Calculated properties

Task: estimate the PBEsol result for orthorhombic Re3Fe3AlGa in Fmmm.
Answer: E_f 0.1 eV/atom

Q: What does r2SCAN give for a neutral Cr monovacancy in orthorhombic ZrTaCr2O8 in Cmmm (vs. pure elements, 24 atoms/cell) (remark: doubtful)?
A: The E_form is 8.1 eV.

Task: estimate the r2SCAN result for monoclinic Sc2Pd3Au4 in C2/m.
Answer: E_f -0.7 eV/atom

Task: estimate the mTASK result for a (100) slab of tetragonal BaPd2Sn2 in P4/nmm (thickness t = 9.5 Å).
Answer: vacuum work function 3.2 eV

Task: estimate the r2SCAN+SOC result for a (101) slab of tetragonal MgHf2Ir3 in P4/mmm (thickness t = 9.0 Å) (remark: doubtful: it includes the strain energy of another functional's geometry).
Answer: surface energy σ 2.4 J/m^2

Task: estimate the BLYP result for an Al dopant on a Ga site (site 2 of 3) in tetragonal Y2IrPd3Ga4 in P-4m2 (1 of 12 replaced) (remark: doubtful: it includes the strain energy of another functional's geometry).
Answer: ΔE_sub -0.6 eV

Q: What does r2SCAN give for a (110) slab of cubic HfPdZn2 in F-43m (thickness t = 8.9 Å)?
A: The mean nearest-neighbour (NN) spacing is 2.646 Å, the film thickness t from the outermost nuclear positions is 7.855 Å and the separation of the closest pair of atoms is 2.599 Å.

Task: estimate the r2SCAN result for a P dopant on a Se site (site 1 of 3) in triclinic ordered NbWS2.5Se1.5 in P1 (1 of 6 replaced).
Answer: N(E) within ~0.4 eV of E_F 0.496 states/eV per atom

Q: What does HSE06 give for a neutral O vacancy (site 2 of 4) in CaPbSn2O6 in Amm2 (30-atom cell)?
A: The largest host-atom relaxation distance is 0.521 Å.

Task: estimate the r2SCAN+rVV10 result for an In dopant on a Ca site in orthorhombic CaTiO3 in Pnma (1 of 8 replaced) (remark: doubtful: it includes the strain energy of another functional's geometry).
Answer: ΔE_sub 5.0 eV

Task: estimate the PBEsol result for a Li dopant on a Ga site in MAX-phase V2GaC (1 of 8 replaced).
Answer: N(E) within ~0.4 eV of E_F 0.554 states/eV per atom

Q: What does r2SCAN+SOC give for a (100) slab of tetragonal SrPdSb in I41md (thickness t = 6.7 Å) (remark: doubtful: it includes the strain energy of another functional's geometry)?
A: The surface energy σ is 1.0 J/m^2.

Q: What does HSE06 give for a (110) slab of triclinic V2Mo13 in P-1 (thickness t = 8.3 Å) (remark: doubtful: it includes the strain energy of another functional's geometry)?
A: The surface energy σ is 3.7 J/m^2.

Q: What does r2SCAN give for tetragonal Ca3Ni2O6 in I4/mmm?
A: The volume is 12 Å^3/atom.

Task: estimate the SevenNet-0 (machine-learned potential) result for monoclinic CuAg3Bi2O6 in Pc.
Answer: volume 16 Å^3/atom

Task: estimate the mTASK result for a (110) slab of tetragonal ordered GaP0.5Sb0.5 in I-42d (thickness t = 16.3 Å).
Answer: electron affinity (EA) 3.4 eV

Q: What does OFR2 give for monoclinic HfTi2Fe3IrRh2Ga3 in Cm?
A: The computed electronic band gap is 0.0 eV.

Task: estimate the LDA result for orthorhombic ScPd in Cmcm.
Answer: N(E) within ~0.2 eV of E_F 0.703 states/eV per atom and mean Fermi speed 4.090 10⁵ m/s

Task: estimate the PBEsol+DMFT result for a Nb dopant on a Zn site (site 4 of 5) in 15R-ZnS in R3m (Nb doping level: 6.67%).
Answer: largest paramagnetic-state d-shell local moment at long times 2.581 Bohr magnetons and maximum short-time (τ = 0) d-shell moment 2.794 Bohr magnetons

Q: What does rVV10 give for a neutral S-on-Sn antisite (site 1 of 4) in Sn4S3Se2Te3 in P3m1 (36-atom cell)?
A: The N(E) within ~0.4 eV of E_F is 0.356 states/eV per atom.

Task: estimate the HSEsol+SOC result for cubic MgTiIrGa in F-43m.
Answer: computed electronic band gap 1.5 eV

Q: What does r2SCAN+D3(BJ) give for a Sb dopant on a Te site (site 3 of 3) in triclinic ordered PtSe1.4Te0.6 in P1 (1 of 6 replaced)?
A: The lattice constant a is 3.840 Å, the b lattice parameter is 6.392 Å, the c lattice constant is 14.24 Å, the average bond length at the dopant site (3 nearest neighbors) is 2.646 Å and the relative change in mean atomic volume is -0.795 %.

Task: estimate the r2SCAN result for a (001) slab of tetragonal Ta2Nb2Mn in I4/mmm (thickness t = 8.1 Å).
Answer: vacuum work function 4.1 eV

Q: What does r2SCAN+D3(BJ) give for monoclinic Ba6PN2 in C2/m (remark: doubtful: it includes the strain energy of another functional's geometry)?
A: The E_f is -0.7 eV/atom.